## β-BaV₂P₄O₁₄, substitutional Cd on the vanadium site, 1 in 4
HSE results
substitution energy: 4.9 eV

## mercury zinc selenide HgZnSe₂ (space group I-42d), substitutional Ga on the Zn site, 1 in 8
BEEF-vdW results
remark: doubtful: it includes the strain energy of another functional's geometry
substitution energy: 0.5 eV

## tantalum molybdenum carbide TaMoC₂ (space group P3), substitutional Zr on the Ta site (site 1 of 3), 1 in 9
SCAN results
remark: doubtful: it includes the strain energy of another functional's geometry
substitution energy: 0.5 eV

## intermetallic Ti₃Cu₄Al (space group Pmm2), substitutional Ge on the Al site, 1 in 4
HSE results
substitution energy: 0.1 eV

## Ge₅Te₆ (space group C2/m), substitutional Sb on the Ge site (site 1 of 3), 1 in 15
SevenNet-0 (machine-learned potential) results
substitution energy: -0.1 eV

## hexagonal tungsten disilicide, substitutional C on the Si site, 1 in 18
r²SCAN results
substitution energy: 3.7 eV

## intermetallic ZrPdAg (space group P4/nmm), substitutional W on the Zr site, 1 in 8
SevenNet-l3i5 (machine-learned potential) results
substitution energy: 1.7 eV

## titanium cobalt nickel silicide TiCo₂NiSi₅ (space group P3m1), substitutional Mn on the Ti site, 1 in 4
LDA results
remark: doubtful: it includes the strain energy of another functional's geometry
substitution energy: 1.1 eV

## Cr3Si-type Mo₃Pt, substitutional Ti on the Mo site, 1 in 24
HSE results
remark: doubtful
substitution energy: -1.4 eV

## BeHgGeSe₄ (space group I-4), substitutional In on the Ge site, 1 in 5
MS-B86bl results
remark: doubtful: it includes the strain energy of another functional's geometry
substitution energy: 0.5 eV

## zincblende boron arsenide, substitutional Ga on the B site, 1 in 16
HSE results
remark: doubtful: it includes the strain energy of another functional's geometry
substitution energy: 0.9 eV

## intermetallic TaAl₂ (space group Pnma), substitutional Mn on the Ta site, 1 in 8
SevenNet-0 (machine-learned potential) results
substitution energy: 0.5 eV

## Mg4Ag3Ga (space group P4/mmm), In substituting for Mg (8-fold site), 1 in 16
r²SCAN results
remark: doubtful
substitution energy: 0.4 eV

## magnesium hafnium tin oxide Mg₄HfSnO₈ (space group F-43m), substitutional Bi on the Sn site, 1 in 4
MS-PBEl results
remark: doubtful: it includes the strain energy of another functional's geometry
substitution energy: 2.4 eV

## hafnium niobium oxide HfNb₃O₆ (space group R-3), substitutional Y on the Hf site, 1 in 4
r²SCAN results
remark: doubtful: two programs disagree under PBEsol
substitution energy: 0.5 eV

## NiAs-type titanium monosulfide, substitutional Fe on the Ti site, 1 in 18
PET-OMat-S (machine-learned potential) results
substitution energy: 2.4 eV

## silver zinc indium sulfide AgZn₃InS₅ (space group P1), substitutional Cd on the Zn site (site 1 of 6), 1 in 12
GGA-PBEsol results
substitution energy: 0.4 eV

## ZrGa2-type TiAl₂, substitutional In on the Ti site, 1 in 12
vdW-DF results
remark: doubtful: it includes the strain energy of another functional's geometry
substitution energy: 2.8 eV

## magnesium cadmium mercury telluride MgCd₂HgTe₄ (space group Pm), substitutional Ag on the Mg site, 1 in 4
GGA-PBEsol results
remark: doubtful
substitution energy: 2.0 eV

## intermetallic Hf₃Co₂Cu (space group P4/mmm), substitutional Fe on the Cu site, 1 in 4
PET-OMat-S (machine-learned potential) results
substitution energy: -0.3 eV

## rubidium copper bromide Rb₂CuBr₃ (space group Pnma), substitutional S on the Br site (site 1 of 3), 1 in 24
PET-OMat-S+D3(BJ) (machine-learned potential) results
substitution energy: 1.9 eV

## A-type Y2O3 (space group P-3m1), W substituting for Y, 1 in 18
HSE results
remark: doubtful: it includes the strain energy of another functional's geometry
substitution energy: 7.2 eV

## cubic perovskite cesium strontium fluoride, substitutional Cl on the F site, 1 in 21
r²SCAN+D4 results
remark: doubtful: it includes the strain energy of another functional's geometry
substitution energy: 1.9 eV

## famatinite-type Cu₃SbSe₄, substitutional Te on the Sb site, 1 in 4
r²SCAN results
substitution energy: 1.1 eV